thortveitite (Sc2Si2O7) | DD-RSH-CAM | calculated Eg: 8.74 eV
Rh3ScGe2 (space group P6_3/mmc) | r2SCAN | calculated Eg: 0.00 eV
AlIn3As4 (space group P-43m) | DD-r2SCANH with spin-orbit coupling | calculated Eg: 1.03 eV
GaInMgTe4 (space group I-4) | HSE06 | calculated Eg: 2.12 eV
ScAsS (space group Pnma) | r2SCAN | calculated Eg: 0.00 eV
YAgTe2 (space group P-421m) | HSE06 | calculated Eg: 1.45 eV
Ti8CN7 (space group Fm-3m) | r2SCAN | calculated Eg: 0.00 eV
GaAuCu3 (space group Pnma) | r2SCAN | calculated Eg: 0.00 eV
CuTb2KS4 (space group Cmcm) | HSE06 (remark: 4f levels left out) | calculated Eg: 1.85 eV
BaSeF6 (space group R-3m) | HSE06 | calculated Eg: 5.44 eV
viitaniemiite (NaCaAlPO5HF2) | r2SCAN | calculated Eg: 6.34 eV
U3KO9 (space group P6/mmm) | HSE06 | calculated Eg: 0.00 eV
Ga2GeS (space group I-42d) | r2SCAN | calculated Eg: 1.18 eV
BiInTe (space group P21/m) | HSE06 | calculated Eg: 0.74 eV
MoSn8Pt7S8 (space group P1) | r2SCAN | calculated Eg: 0.28 eV
marcasite-type RuP2 (space group Pnnm) | DD-RSH-CAM with spin-orbit coupling | calculated Eg: 0.83 eV; vs experiment: optical gap = 1.0 eV (ceramic, 298 K, approximate, sintered, diffuse reflectance)